DFT results

At the r2SCAN meta-GGA level, In3O3(BO3) (P63/m) shows a magnetic moment of 0.00 μB/atom.
At the r2SCAN meta-GGA level, ThIr3B (Pm-3m, No. 221) shows a magnetic moment of 0.00 μB/atom.
According to r2SCAN meta-GGA, barium arsenate (R-3m, No. 166) has a magnetic moment of 0.00 μB/atom.
According to HSEsol, YPtSb (F-43m) has a magnetic moment of 0.00 μB/atom.
According to r2SCAN meta-GGA, Zn4Ga5Al3O16 (R3m, No. 160) has a magnetic moment of 0.00 μB/atom.
According to r2SCAN meta-GGA, CaNbO2F (Ama2, No. 40) has a magnetic moment of 0.00 μB/atom.
According to r2SCAN meta-GGA, K2SiS4 (C2/m, No. 12) has a magnetic moment of 0.00 μB/atom.
At the r²SCAN+rVV10 level, CsKMg2H2F4 (I4/mmm, No. 139) shows a magnetic moment of 0.00 μB/atom.
According to HSE06 hybrid DFT, sodium hexafluorochromate(III) (R-3, No. 148) (remark: the magnetic order is undecided) has a magnetic moment of 0.30 μB/atom.
At the r2SCAN meta-GGA level, Ca5Al2P6 (Pbam, No. 55) shows a magnetic moment of 0.00 μB/atom.
At the r2SCAN meta-GGA level, Ag3PbGe4P6 (Fmm2, No. 42) shows a magnetic moment of 0.00 μB/atom.
According to r²SCAN+U, VO (C2/m) has a magnetic moment of 0.00 μB/atom.
According to r2SCAN meta-GGA, Cd2AuAlS4 (I-42m) has a magnetic moment of 0.00 μB/atom.
According to DFT (PBEsol), InHf6N4 (R-3m, No. 166) has a magnetic moment of 0.00 μB/atom.
According to HSE06 hybrid DFT, SnTa4O11 (P2/c, No. 13) has a magnetic moment of 0.00 μB/atom.
At the r2SCAN meta-GGA level, Ag2BeGeTe4 (I-4, No. 82) shows a magnetic moment of 0.00 μB/atom.
According to r2SCAN meta-GGA, NaSr4Sc2B8O18ICl2 (P42nm) has a magnetic moment of 0.00 μB/atom.
At the r²SCAN+rVV10 level, CsGeSe2 (C2/m, No. 12) shows a magnetic moment of 0.00 μB/atom.
According to r2SCAN meta-GGA, SiC3 (P63mc, No. 186) has a magnetic moment of 0.00 μB/atom.
At the r²SCAN+rVV10 level, C20H56Br (Pm) shows a magnetic moment of 0.00 μB/atom.
According to r2SCAN meta-GGA, Ti2CSe (P63/mmc, No. 194) has a magnetic moment of 0.00 μB/atom.
According to r2SCAN meta-GGA, Ca2ScTaO6 (P-1, No. 2) has a magnetic moment of 0.00 μB/atom.
At the rev-vdW-DF2 level, BaMgGe (P4/nmm, No. 129) shows a magnetic moment of 0.00 μB/atom.
According to HSE06 hybrid DFT, calcium oxide has a magnetic moment of 0.00 μB/atom.